HSE06@PBE predicts that SnSi3O8 (space group R3m) (at 5 GPa) has a calculated minimum direct band gap of 5.297 eV.

DFT-PBE predicts that cubic strontium zirconium oxide (space group Pm-3m) (remark: doubtful) has a reciprocal of the direction-averaged inverse hole effective mass of 1.298 m₀.